1. [WO2Cl(OH)2(H2O)]⁻ in aqueous solution, distorted octahedral, singlet: ωB97M-V/SMD//B3LYP-D4 with no outer waters Wiberg bond order of the W–Cl bond 0.35, min. Wiberg BO for W–O(oxo) 1.62, greatest Wiberg BO of any W–oxo bond 1.63, W–hydroxido Wiberg BO 0.75, Wiberg index of the tungsten–water bond 0.17